Calculated properties

compound & space group & case & method & remark & result & observed \\
\hline
TlCl & Cmcm & +1% biaxial strain in the (100) plane, other dimensions held & GLLB-SC & doubtful & me* 0.35 mₑ & unstrained TlCl (Pm-3m): electron mass 0.56 m_e (polaron mass, cyclotron resonance) \\
tetragonal ordered Sn₀.₇₅Ge₀.₂₅O₂ & I4̄2m, No. 121 & -2.4% biaxial strain in the (001) plane & rigid-ion Morse (force field) & - & cell volume per atom 10.9 Å^3/atom & - \\
hexagonal zirconium cobalt germanide ZrCo₆Ge₆ & P6/mmm, No. 191 & -0.8% biaxial strain in the (11-20) plane & DFT-LDA & - & relative change in the (112̄0) interplanar spacing 0.564 % & - \\
tetragonal lanthanum cobalt aluminum oxide La₂CoAlO₆ & P4/mmm, No. 123 & - & PET-OMat-S (machine-learned potential) & - & isotropic shear modulus μ (Hill approximation) 113.0 GPa; isotropic Young's modulus in the Voigt–Reuss–Hill (VRH) scheme 279.6 GPa; elastic stiffness constant C11 320.7 GPa; elastic stiffness constant C12 101.3 GPa; elastic stiffness constant C13 105.6 GPa; elastic stiffness constant C33 328.9 GPa & - \\
monoclinic palladium nickel silicide PdNiSi₂ & P2₁/m, No. 11 & +0.75% biaxial strain in the (001) plane & DFT (PBEsol) & - & average DOS within approximately ±0.2 eV of the Fermi level 0.300 states/eV per atom; E_strain 1.083 meV/atom; direction-averaged in-plane stress σip (positive for tension) 1.906 GPa & - \\
hexagonal ordered LuIn₀.₅Ga₀.₅Se₃ & P6̄m2, No. 187 & on the lattice of Sc2InGaSe6 & HSE06 hybrid DFT & - & calculated band gap Eg 0.30 eV & - \\
trigonal ordered InTe₀.₁₂₅S₀.₃₇₅Se₀.₅ & P3m1, No. 156 & - & r²SCAN+D3(BJ) & - & cell volume per atom 29.2 Å^3/atom & - \\
orthorhombic tungsten titanium oxide WTiO₄ & Cmmm, No. 65 & +3% biaxial strain in the (010) plane & r2SCAN meta-GGA & doubtful & E_strain 35.77 meV/atom & - \\
ScCu2GaO4 & P-3m1 & - & DFT (PBE) & - & elastic stiffness constant C33 397.7 GPa; elastic stiffness constant C44 25.34 GPa; Hill-averaged Poisson ratio 0.341; polycrystalline longitudinal elastic wave velocity vl 6.300 km/s; speed of sound (shear waves, polycrystal) 3.098 km/s; Debye temperature from elastic wave velocities 449.6 K & - \\
hexagonal intermetallic CoCu₃ & P6̄m2, No. 187 & - & MACE-MPA-0 (machine-learned potential) & - & lowest zone-centre optic mode frequency (negative when imaginary) 75.18 cm-1 & - \\
monoclinic ordered Hf₀.₂₅Ti₀.₇₅O₂ & Cm, No. 8 & -1.2% biaxial strain in the (001) plane & PET-MAD-S 1.6+D3(BJ) (machine-learned potential) & - & E_strain 3.885 meV/atom; direction-averaged in-plane stress σip (positive for tension) -4.195 GPa & - \\
cadmium telluride CdTe & - & - & PBE+D3 & doubtful: it includes the strain energy of another functional's geometry & heat of formation -0.40 eV per atom & formation enthalpy -92.5 kJ/mol (single crystal, 298 K) \\
Co2InGe & Fm-3m & - & PET-OMat-S (machine-learned potential) & - & elastic stiffness constant C11 198.5 GPa; elastic stiffness constant C12 103.8 GPa; elastic stiffness constant C44 -6.32 GPa & - \\
tetragonal copper zinc tin sulfide Cu₂ZnSnS₄ & I4̄, No. 82 & +2.25% shear strain between [100] and [001] & DFT (PBE) & - & average nearest-neighbour interatomic distance 2.343 Å; smallest first-neighbour distance of tin 2.464 Å; longest Sn bond length in the first coordination shell 2.476 Å & - \\
MnFe2 & C2/m & - & DFT (PBE) & doubtful: it includes the strain energy of another functional's geometry & heat of formation 0.06 eV per atom & - \\
rhombohedral intermetallic CdBe₄Au₃ & R3, No. 146 & - & r2SCAN meta-GGA & - & heat of formation -0.02 eV per atom & - \\
rhombohedral ordered Mg₀.₅Zn₀.₅SnO₃ & R3, No. 146 & +0.75% biaxial strain in the (0001) plane & rigid-ion Morse (force field) & - & cell volume per atom 11.4 Å^3/atom & - \\
orthorhombic Ba1 Co1 O1 Se1 & Cmcm, No. 63 & - & SevenNet-l3i5 (machine-learned potential) & - & cell volume per atom 21.5 Å^3/atom & - \\
orthorhombic titanium palladium silicide TiPdSi₂ & Pmn2₁, No. 31 & +3% uniaxial strain along [100] & PET-MAD-S 1.6 (machine-learned potential) & - & E_strain 4.591 meV/atom; stress along the uniaxial loading direction (positive for tension) 3.437 GPa & - \\
rhombohedral B2 N1 P1 & R3m, No. 160 & - & DFT (PBE) & - & cell volume per atom 8.9 Å^3/atom & - \\
AgI & F-43m & started as zinc blende & DFT (PBEsol) & doubtful & mean electronic dielectric constant ε∞ 5.553; direction-averaged n(0) 2.357 & electronic permittivity 4.9 (zincblende), refractive index 2.22 (sphalerite, at 589 nm) \\
monoclinic ordered InP₀.₂₅As₀.₅Sb₀.₂₅ & Cm, No. 8 & - & DFT (PBEsol) & without LO-TO splitting & highest Γ-point phonon frequency 299 cm-1 & - \\
trigonal indium gallium aluminum antimonide InGa₄AlSb₆ & P3m1, No. 156 & - & DFT (PBE) & - & heat of formation -0.13 eV per atom & - \\
Ca2AgPb & Amm2 & - & PET-MAD-S 1.6 (machine-learned potential) & - & bulk modulus 34 GPa & - \\
Ti3C2Ge & P63/mmc & +1.5% biaxial strain in the (0001) plane & DFT (PBEsol) & - & cell volume per atom 12.3 Å^3/atom & - \\
hexagonal C2 Si1 Zr1 & P6₃mc, No. 186 & - & DFT (PBEsol) & - & calculated minimum vertical band gap 0.641 eV & - \\
rhombohedral ordered In₀.₅Al₁.₅O₃ & R3, No. 146 & +1.5% biaxial strain in the (10-10) plane & HSE06@PBE & - & calculated minimum vertical band gap 5.329 eV & - \\
trigonal Al1 Ba1 Ge1 H1 & P3m1, No. 156 & on the lattice of SrAlGeH & DFT (PBEsol) & - & calculated minimum vertical band gap 1.300 eV & - \\
trigonal B1 N6 Sc5 & P3m1, No. 156 & - & DFT (PBEsol) & - & cell volume per atom 12.9 Å^3/atom & - \\
monoclinic scandium copper aluminum oxide ScCu₂AlO₄ & P2/m, No. 10 & - & DFT (PBE) & - & calculated minimum vertical band gap 2.091 eV & - \\
trigonal Ge3 Mg1 O6 Zn2 & P3m1, No. 156 & on the lattice of MgSn3Zn2O6 & rVV10 & doubtful & directionally averaged hole effective mass (harmonic mean) 1.808 mₑ & - \\
CdCoO2 & Pmc21 & - & PET-OMat-S (machine-learned potential) & - & lowest zone-centre optic mode frequency (negative when imaginary) 53.25 cm-1 & - \\